Calculated properties

[RPBE//rev-vdW-DF2] HCOOH on the dmpd-covered Ru(10-15) surface (1.2 dmpd nm⁻²), 1.69 nm² cell, dmpd: 2,4-dimethylpentadienyl (remark: the same calculation in rev-vdW-DF2 missed its lab check on clean surfaces): adsorption energy, with more negative values meaning stronger binding = -0.43 eV
[HISS] alpha-quartz germanium oxide, O vacancy (V_{O}), total spin moment of 0 μB in the +2 charge state and 1 μB in the +1 charge state (remark: one charge is never the lowest (negative U); one vibration describes it poorly; an unsure charge correction; such values missed their lab check): S (q = +2, from the q = +1 geometry) = 92, effective phonon energy ħΩ in charge state +2, along the +2/+1 configuration coordinate = 23 meV, effective phonon energy ħΩ in charge state +1, along the +2/+1 configuration coordinate = 24 meV, PL band width W(0 K) for hole capture by the +1 state = 0.51 eV
[r²SCAN] AlMo3 (Pm-3n), Pd at the Mo position (Pd_{Mo}) (remark: not checked against measurements): dissolution energy of Pd with elemental bulk Pd and Mo as reference states = 0.94 eV
[HSE06 ΔSCF on r2SCAN geometries] a-InZnO (In:Zn = 2:1), O atom (neighbours Zn at 1.86 Å (which has 4 O), Zn at 1.90 Å (4 O), In at 2.09 Å (6 O); 2.34 Å from the defect) at interstitial H (charge -1; as H on metal; nearest metals In at 1.9 Å, In at 2.0 Å, Zn at 2.5 Å, Zn at 2.8 Å and In at 3.0 Å) (remark: not checked against measurements; a learned potential made the glass; usually not the lowest form at this charge; without the cell's charged background, about 0.2 eV higher per unit of positive charge): ΔBE(O 1s) relative to the O mean in the defect-free film = -0.67 eV
[r2SCAN ΔSCF on HSE06 geometries] polar-oriented GaN with Si3N4 overlayers, N atom (bonded to 3 Si at 1.66 to 1.73 Å; 2.3 Å from the defect's centre; 3.9 Å into the amorphous Si3N4 from the interface at the N face (000-1) of GaN) at an N vacancy (charge -1; 4.0 Å into the amorphous Si3N4 from the interface at the N face (000-1) of GaN) in a stack (remark: atoms' shifts narrowly missed their lab check; one small model of the interface; a bond of the stack has broken): N 1s BE shift vs. the same atom without the defect = -0.54 eV
[PBE0-D3(BJ) on r2SCAN+rVV10 geometries] amorphous SiC:H with a hydrogen content of 42 at.% (simulation cell Si40C44H60), reaction Si-Si + CH3OH → Si-OCH3 + H-Si of one molecule with one Si-Si bond, at one representative 2.38 Å bond, attacked Si coordinated to 3 C and 1 Si, leaving Si coordinated to 3 C and 1 Si at 97°, 109° and 115° to that bond (remark: the same calculation in r2SCAN+rVV10 missed its lab check on reaction energies; the glass is a bond-switching model; other bonds change too): ΔE_rxn (vs. free molecule + empty glass, negative = favourable) = 0.90 eV
[HSE06] 2H-aluminium nitride, N-N pair (N_{i}–N_{i}), charge -1, spin 1/2, about C1 symmetry, nucleus: N with 1 N at 1.33 Å and 3 Al at 1.90 to 2.04 Å, part of the defect and with the most spin: atomic p spin population ρp (PAW sphere) = 0.352 electrons
[PBEsol on HSE06 geometries] InGaZnO4 (indium gallium zinc oxide) (P2/m), W at the Ga position (W_{Ga}), Ga and Zn ordered in rows, charge +2, spin 1/2, about Cs symmetry, nucleus: Ga with 5 O at 1.85 to 2.14 Å, 3.4 Å from the atom with the most spin, mean of 2 alike (remark: sensitive to the k-mesh; the isotropic part lacks core polarization): isotropic hyperfine parameter a(⁶⁹Ga) = 67.1 MHz, axial hyperfine coupling constant b of ⁶⁹Ga (with A∥ = a + 2b) = 0.94 MHz
[r2SCAN+rVV10 on rev-vdW-DF2 geometries] bare CoSi2(111), ending in a Si-Co-Si trilayer, ordered monolayer of the phosphonic acid C4H11O3P (R-PO(OH)2 → RPO3H* + ½ H2, R = butyl) (remark: not checked against measurements; a small difference, which magnifies errors; at one density or more, a packing that reacted further is lower, so the layer may not last; at one density or more, a proton has passed between the heads, so the equation gives their average form; at one density or more, includes a rearrangement of the surface): incremental reaction energy per added molecule (3.28 → 4.10 nm⁻², negative if exothermic) = -2.1 eV
[HSE06] 4H-carborundum, Pt at the Si position (Pt_{Si}), 4H polytype, charge -2, spin 1, on the hexagonal site of Si, about C3v symmetry, nucleus: C with 4 Si at 1.87 to 1.91 Å, 4.8 Å from the atom with the most spin, mean of 3 alike (remark: the ground state is unsure): ¹³C Fermi contact term a = 2.34 MHz, axial component b of the carbon-13 hyperfine tensor (A∥ = a + 2b) = 0.45 MHz, ∫(ρ↑ − ρ↓) dV over the atom's Voronoi cell = 0.007 electrons, atomic p spin population ρp (PAW sphere) = 0.003 electrons
[r²SCAN] a-InGaO (In:Ga = 2:1), Ga atom (bonded to 5 O; 3.12 Å from the defect) at an O vacancy holding one H (charge -1; as H on metal; the missing O was bonded to 1 In and 2 Ga; nearest metals Ga at 1.7 Å, Ga at 1.9 Å, In at 1.9 Å, In at 3.2 Å and In at 3.3 Å) (remark: not checked against measurements; a learned potential made the glass; it may ionize in a larger cell; metals trap two of the electrons, and in HSE06 such forms are almost never as stable as charge +1; without the cell's charged background, about 0.2 eV higher per unit of positive charge; with the core hole its sign may differ): Ga 1s binding energy shift in the initial-state approximation, relative to the Ga mean in the pristine film = 0.02 eV, initial-state Ga 1s core-level shift (CLS) from the same atom's binding energy in the pristine structure = -0.01 eV
[harmonic transition-state theory on rev-vdW-DF2] WF6* → WF5* + F* on H-precovered, Si-terminated tetragonal WSi2(112) (7.2 H/nm²), supercell area of 1.24 nm² (remark: this method missed its lab check on clean surfaces' barriers; the layer rearranges into a higher form than its reference, and a lower one may exist; only an estimate, as no saddle converged; may be too fast, as any rise to the separated fragments isn't counted): lg(k_fwd/s⁻¹) at 200 °C = 7.3, lg(k_fwd/s⁻¹) at 300 °C = 8.1, lg(k_fwd/s⁻¹) at 400 °C = 8.7